With r2SCAN+rVV10, we obtain for Mg3TiO5 (R-3m) a ΔE_f of -3.2 eV per atom.

Calculations on Y3CuO5 (P21/m) with DFT (r2SCAN) yield a ΔE_f of -3.3 eV per atom.

With DFT (r2SCAN), we obtain for Ni4Pd7Zn (P4/mmm, #123) a ΔE_f of -0.1 eV per atom.

With r2SCAN+U, we obtain for CuMnSbO4 (Imma) a ΔE_f of -1.5 eV per atom.